Simulation summary

gallium monoarsenide, vanadium incorporated on the gallium sublattice, overall spin moment 2 μB when the defect charge is 0, 3 μB when it is -1 by HISS (remark: such values missed their lab check) -> PL band width W(0 K) for electron capture by the 0 state 0.13 eV, emission linewidth at 0 K for hole capture by the -1 charge state 0.13 eV
gallium zinc oxide (amorphous, 1 Ga per 5 Zn), Zn atom (bonded to 4 O; 3.67 Å from the defect) at interstitial H (charge -1; as a hydroxyl; nearest metals Zn at 2.4 Å, Zn at 2.4 Å, Zn at 2.6 Å, Zn at 2.6 Å and Zn at 3.3 Å) by DFT-r2SCAN (remark: such values missed their lab check; a learned potential made the glass; it may ionize in a larger cell; metals trap two of the electrons, and in HSE06 such forms are almost never as stable as charge +1; includes a lasting rearrangement of the glass) -> C_Q (e²qQ/h) of ⁶⁷Zn -23.8 MHz, asymmetry parameter of the nuclear quadrupole interaction 0.19
amorphous In-Ga-Zn oxide (In:Ga:Zn = 1:3:2), O atom (neighbours Ga at 1.91 Å (which has 4 O), Zn at 2.00 Å (4 O), In at 2.16 Å (4 O), Zn at 2.22 Å (4 O); 3.09 Å from the defect) at an O vacancy holding one H (charge 0; as H on metal; the missing O was bonded to 2 In and 1 Ga; nearest metals In at 1.7 Å, In at 2.0 Å, Ga at 2.2 Å, Zn at 3.4 Å and Zn at 3.5 Å) by LAK on r²SCAN geometries (remark: not checked against measurements; a learned potential made the glass; this form is never the stable one in HSE06) -> ¹⁷O isotropic hyperfine coupling constant -42.7 MHz, smallest-magnitude principal value of the ¹⁷O hyperfine tensor -36.9 MHz, principal ¹⁷O hyperfine coupling constant of intermediate magnitude -37.0 MHz, principal value of A(¹⁷O) with the largest magnitude -54.2 MHz
polar orthorhombic Hf₀.₅Zr₀.₅O₂ (space group 29) with a cation-site Ce fraction of 12.5%, coherently strained (001) film, -2% biaxial, disorder represented by one Hf₁₄Zr₁₄Ce₄O₆₄ quasirandom cell, single ferroelectric domain, 1-axis long, 3-axis parallel to the fluorite-referenced polarization by DFT-r2SCAN (remark: not checked against measurements) -> elastic stiffness C11 413 GPa, elastic stiffness C22 398 GPa, elastic stiffness C33 417 GPa, elastic stiffness C23 155 GPa, elastic stiffness C13 141 GPa, elastic stiffness C12 185 GPa
methylated amorphous SiO2 (a model of SiOCH), with 2.8 Si-CH3 and 1.4 OH per nm², reaction [C2H3O2]* + Ru(C6H6)(chd) → [C2H3O2]Ru(C6H6)* + chd (Ru(C6H6)(chd) = (benzene)(1,3-cyclohexadiene)ruthenium) at a full inhibitor layer of acetic acid (bound by AcOH + OH* → C2H3O2* + H2O; 0.7 per nm²), 1.45 nm² cell, gas at 10 Pa by transition-state theory on HSE06-D3(BJ)//r²SCAN+rVV10 (remark: not checked against measurements; from a constrained structure, not a true saddle; one patch of a glass that a learned potential made; the products lie above the transition state; the separated products may be too high; the slab may have a lower form; with estimated vibrations) -> log10 of the net turnover frequency in s⁻¹ at 150 °C, neglecting competing reactions -35.2, log10 of the net turnover frequency in s⁻¹ at 250 °C, neglecting competing reactions -28.4, log10 of the net turnover frequency in s⁻¹ at 350 °C, neglecting competing reactions -24.1
low-density a-InGaZnO₄ (ρ = 5.53 g/cm³), O atom (bonded to 3 Ga; 3.63 Å from the defect) at interstitial H (charge +1; as a hydroxyl; nearest metals Ga at 2.4 Å, Ga at 2.6 Å, Zn at 2.6 Å, Zn at 2.9 Å and Ga at 3.0 Å) by DFT-r2SCAN (remark: such values missed their lab check; a learned potential made the glass) -> oxygen-17 quadrupolar coupling C_Q 5.26 MHz, asymmetry parameter of the nuclear quadrupole interaction 0.30
TiO(OH)⁻ formation through loss of neutral OH in DEA to gaseous TiO(OH)₂ by ωB97M-V//ωB97X-D3(BJ) (remark: not checked against measurements; a ground state's spin is unsure) -> thermochemical reaction threshold ΔE(0 K) 4.11 eV
gas-phase reaction [ZnH(NEt2)]2 → 2 ZnH(NEt2) by CCSD(T)//PBE0-D3(BJ) (remark: not checked against measurements) -> ΔH_diss at 298 K 153.5 kJ/mol